| Compound | Space group | System | Functional | Remark | Result |
|---|---|---|---|---|---|
| PbGe(PO4)2 | No. 15 | (100) face, top layer a half-occupied layer of Pb, then O, from the bulk band edges | DFT (r2SCAN) | - | conduction band minimum below the vacuum level 1.34 eV |
| Mg2CdS3 | Fdd2 | Mg migration by the interstitial mechanism, charge: 2, path: the easiest | r2SCAN on a learned potential's paths | - | E_mig 0.99 eV |
| zinc-blende ZnTe | - | boron diffusing interstitially, 1+ charge state | hybrid DFT (HSE06) | In earlier runs, with structures that HSE06 relaxed itself, its barrier was 0.99 eV, so r2SCAN's may not suit this or the later methods; this method missed its lab check | Em (3D) 0.88 eV |
| Cu2O | Pn-3m | Zn on Cu's site next to Zn on Cu's site | hybrid DFT (HSE06) | - | Eb (isolated defects minus complex) for Zn_Cu[+] + Zn_Cu[+] ⇌ (Zn_Cu–Zn_Cu)[2+] -0.36 eV; Eb (isolated defects minus complex) for Zn_Cu[0] + Zn_Cu[+] ⇌ (Zn_Cu–Zn_Cu)[+] 0.28 eV; Eb (isolated defects minus complex) for Zn_Cu[0] + Zn_Cu[0] ⇌ (Zn_Cu–Zn_Cu)[0] 0.88 eV |